According to transition-state theory on r²SCAN+rVV10, the reaction Mo(NMe2)4 → C8H23MoN4* + H* (by C-H scission; Mo(NMe2)4 = tetrakis(dimethylamido)molybdenum) at a full inhibitor layer of aniline (bound by aniline → C6H6N* + ½ H2; 2.0 per nm²) on bare W(110) (1.48 nm² cell, gas at 10 Pa) (remark: not checked against measurements; an unconfirmed saddle; assumes that the H is carried off; with estimated vibrations) has a log₁₀ of the net reaction rate per surface site (s⁻¹) at 150 °C, side reactions ignored of -1.3, a log₁₀ of the net reaction rate per surface site (s⁻¹) at 250 °C, side reactions ignored of -2.3 and a log₁₀ of the net reaction rate per surface site (s⁻¹) at 350 °C, side reactions ignored of -2.9.
At the transition-state theory on ωB97M-V//r²SCAN+rVV10 level, the reaction O-H* + Mo(NtBu)2(NMe2)2 → O-Mo(NtBu)2(NMe2)* + HNMe2 (Mo(NtBu)2(NMe2)2 = bis(tert-butylimido)bis(dimethylamido)molybdenum) at a full inhibitor layer of trimethoxy(propyl)silane (bound by Si(nPr)(OMe)3 + H* → SiC5H13O2* + CH4O; 2.8 per nm²) on amorphous SiO2 film surface with an areal OH density of 4.1/nm² (1.45 nm² cell, gas at 10 Pa) (remark: not checked against measurements; from a constrained structure, not a true saddle; one patch of a glass that a learned potential made; the final products' energy is unknown; the slab has a lower form; with estimated vibrations) shows a log₁₀ of the net reaction rate per surface site (s⁻¹) at 150 °C, side reactions ignored of -52.9, a log₁₀ of the net reaction rate per surface site (s⁻¹) at 250 °C, side reactions ignored of -44.3 and a log₁₀ of the net reaction rate per surface site (s⁻¹) at 350 °C, side reactions ignored of -38.5.
At the transition-state theory on optB88-vdW//r²SCAN+rVV10 level, the reaction N-H* + HfCl4 → N-HfCl3* + HCl at a full inhibitor layer of 1,2,4-triazole (bound by triazole + NH2* → C2H2N3* + NH3; 3.4 per nm²), less one molecule per cell, on a-Si3N4 with 4.3 NH2/nm² and 4.3 NH/nm² (1.16 nm² cell, gas at 10 Pa) (remark: not checked against measurements; an unconfirmed saddle; its edge-sharing tetrahedra may be unusually reactive; one patch of a glass that a learned potential made; the slab has a lower form; with estimated vibrations) shows a log₁₀ of the net reaction rate per surface site (s⁻¹) at 150 °C, side reactions ignored of -15.0, a log₁₀ of the net reaction rate per surface site (s⁻¹) at 250 °C, side reactions ignored of -9.7 and a log₁₀ of the net reaction rate per surface site (s⁻¹) at 350 °C, side reactions ignored of -6.1.
At the transition-state theory on optB88-vdW//r²SCAN+rVV10 level, the reaction O-H* + AlMe2(OiPr) → O-AlMe2* + iPrOH (AlMe2(OiPr) = isopropoxodimethylaluminium) at a full inhibitor layer of bis(dimethylamino)dimethylsilane (bound by SiMe2(NMe2)2 + H* → SiC4H12N* + C2H7N; 1.8 per nm²) on amorphous Al2O3 film surface with an areal OH density of 7.2/nm² (1.11 nm² cell, gas at 10 Pa) (remark: not checked against measurements; one patch of a glass that a learned potential made; the slab has a lower form; with estimated vibrations) shows a log₁₀ of the net reaction rate per surface site (s⁻¹) at 150 °C, side reactions ignored of -3.0, a log₁₀ of the net reaction rate per surface site (s⁻¹) at 250 °C, side reactions ignored of 0.4 and a log₁₀ of the net reaction rate per surface site (s⁻¹) at 350 °C, side reactions ignored of 1.4.
At the transition-state theory on rev-vdW-DF2//r²SCAN+rVV10 level, the reaction RuO4 → RuO3* + O* at a full inhibitor layer of butanal (bound by butanal → C4H7O* + ½ H2; 3.8 per nm²) on clean Ru(0001) surface (1.57 nm² cell, gas at 10 Pa) (remark: not checked against measurements; from a constrained structure, not a true saddle; the adsorbed precursor is ionized, so this holds only at about one per cell; the inhibitors move aside, over an unknown barrier; the rate leaves out the wait in a deeper state, so may be far too fast; the top may be a constrained point on the way into the layer; with estimated vibrations) shows a log₁₀ of the net reaction rate per surface site (s⁻¹) at 150 °C, side reactions ignored of 2.1, a log₁₀ of the net reaction rate per surface site (s⁻¹) at 250 °C, side reactions ignored of 1.9 and a log₁₀ of the net reaction rate per surface site (s⁻¹) at 350 °C, side reactions ignored of 1.7.
At the transition-state theory on optB88-vdW//r²SCAN+rVV10 level, the reaction Hf(NMe2)4 → HfC8H24N4(H)* (in which the surface's O-H bond parts, with what it took from the surface in brackets; Hf(NMe2)4 = tetrakis(dimethylamido)hafnium) at a full inhibitor layer of 3-hexyne (bound by hexyne + H* → C6H11*; 2.5 per nm²), less one molecule per cell, on amorphous HfO2 film surface with an areal OH density of 6.7/nm² (1.19 nm² cell, gas at 10 Pa) (remark: not checked against measurements; an unconfirmed saddle; one patch of a glass that a learned potential made; the product can fall back, so it assumes a further step that takes 1 s; with estimated vibrations) shows a log₁₀ of the net reaction rate per surface site (s⁻¹) at 150 °C, side reactions ignored of -1.3, a log₁₀ of the net reaction rate per surface site (s⁻¹) at 250 °C, side reactions ignored of -4.9 and a log₁₀ of the net reaction rate per surface site (s⁻¹) at 350 °C, side reactions ignored of -7.5.